Crystal; Space group; Functional; Near-Fermi-level density of states (DOS, window half-width ≈ 0.2 eV) [states/eV per atom]; Average vF [10⁵ m/s]
Pd2Mo; Immm, No. 71; r2SCAN; 0.655; 4.759